Simulation summary

[DFT (LDA)] ordered Cd0.4Zn0.6S0.4Se0.6(11-20) surface (R3m), film thickness 8.0 Å: electron affinity = 4.42 eV
[DFT-r2SCAN] potassium oxide KO (Cmce), (110)-oriented surface, film thickness 9.6 Å: electron affinity = 0.54 eV
[HISS] cesium tin antimonide CsSnSb (C2/m), (010)-oriented surface, film thickness 8.9 Å: electron affinity = 3.06 eV
[DFT-PBEsol] BaCuSbSe3(010) surface (P2_1/m), film thickness 8.2 Å: electron affinity = 3.32 eV
[EV93] ordered Ge0.25Si0.75(001) surface (Pmmn), 21.9-Å-thick slab passivated with hydrogen: electron affinity = 3.43 eV
[DFT-HSE06] Mg2GeSiN4 (Pmn21), (010) surface, 11.4 Å film: electron affinity = 1.93 eV
[DFT (LDA)] ordered Bi2Se0.5Te2.5(010) surface (C2/m), film thickness 8.7 Å: electron affinity = 4.87 eV
[HSEsol] Bi2Sb4SeTe8 (C2/m), sheet, 2L: electron affinity = 4.42 eV
[DFT-HSE06] Ga2AlP2Sb (Cm), (010) surface, 4.0 Å film: electron affinity = 3.45 eV
[HISS+SOC] ordered In0.5Al0.5P0.5Sb0.5(010) surface (Cc), film thickness 8.5 Å: electron affinity = 3.78 eV
[DFT-PBEsol] PSbSnSr2(010) surface (P2_1/m), film thickness 4.4 Å: electron affinity = 3.46 eV
[AM05] SrScAgTe3 (P21/m), (001) surface, 9.5 Å film: electron affinity = 4.01 eV